Computed values

We ran RPBE on GB diffusion of H in bcc Mo (along the Σ5(310)[001] STGB) (remark: the same calculation in r2SCAN missed its lab check) and found that its relative energy of substitutional H, referenced to the most stable H state there is 1.68 eV and its excess energy of H on an interstitial site over the most favorable H configuration there is 0.00 eV.